At the r²SCAN level, Ba2SrPd [Immm, #71] (remark: doubtful) shows a mean Fermi velocity of 2.931 10⁵ m/s.
According to MS-B86bl, HfN [P63/mmc, #194] (remark: doubtful) has a mean Fermi velocity of 5.132 10⁵ m/s.
At the HSE level, Sc2IrAl [P4/mmm] shows a mean Fermi velocity of 9.005 10⁵ m/s.
At the r²SCAN+SOC level, Ag3Al [P-6m2, #187] (remark: doubtful) shows a mean Fermi velocity of 11.86 10⁵ m/s.
According to SOGGA, Au2AgAl [P4/mmm, #123] (remark: doubtful) has a mean Fermi velocity of 9.681 10⁵ m/s.
At the MVS level, Ba2PtGa [R3m, #160] (remark: doubtful) shows a mean Fermi velocity of 2.428 10⁵ m/s.
According to HSE, V2WRh [P4/mmm, #123] (remark: doubtful) has a mean Fermi velocity of 3.062 10⁵ m/s.
At the HSE level, Zr2RuZn [P4/mmm] (remark: doubtful) shows a mean Fermi velocity of 4.277 10⁵ m/s.
At the GGA-PBEsol level, Ba2Ag [P-3m1, #164] (remark: doubtful) shows a mean Fermi velocity of 3.448 10⁵ m/s.
According to HSE, Ba2SrCa [F-43m] (remark: doubtful) has a mean Fermi velocity of 2.325 10⁵ m/s.
According to HSE, WCoNi2 [I4/mmm, #139] has a mean Fermi velocity of 4.526 10⁵ m/s.
At the GGA-PBEsol level, BaIr [R-3m] shows a mean Fermi velocity of 2.782 10⁵ m/s, a spin polarisation near the Fermi level of 4.47 % and a largest spin moment on one atom of 0.101 μB.
According to BEEF-vdW, Y2IrIn [P4/mmm, #123] has a mean Fermi velocity of 4.748 10⁵ m/s.
According to r²SCAN, SrPd2In [R-3m, #166] (remark: doubtful) has a mean Fermi velocity of 6.991 10⁵ m/s.
According to HSE, Au3Cu [Pm-3m, #221] has a mean Fermi velocity of 10.82 10⁵ m/s.
At the r²SCAN level, TaNb2Al [P4/mmm, #123] (remark: doubtful) shows a mean Fermi velocity of 3.448 10⁵ m/s.